Simulation summary

The reaction [C4H9S]* + TiI4 → I* + [C4H9S]TiI3* at a full inhibitor layer of butanethiol (bound by BuSH → C4H9S* + ½ H2; 5.6 per nm²), less one molecule per cell, on clean (100)-oriented TiN surface (lateral cell area: 1.78 nm²) was studied in rev-vdW-DF2//r²SCAN+rVV10 (remark: not checked against measurements; the reference layer relaxed to a lower form; the top is only an upper limit; the top may be a constrained point on the way into the layer; the top of the way in, as none of the reaction's own was located), where its ETS relative to the separated reactants equals 2.14 eV.
Within r²SCAN+rVV10, the reaction [C5H13O2Si]* + MoCl5 → Cl* + [C5H13O2Si]MoCl4* at a full inhibitor layer of trimethoxy(propyl)silane (bound by Si(nPr)(OMe)3 + H* → SiC5H13O2* + CH4O; 2.5 per nm²) on amorphous HfO2 with 6.7 OH per nm² (1.19 nm² cell) (remark: not checked against measurements; an unconfirmed saddle; one patch of a glass that a learned potential made) is found to have an ETS relative to the separated reactants of 0.42 eV and an activation barrier relative to the adsorbed state of 1.07 eV.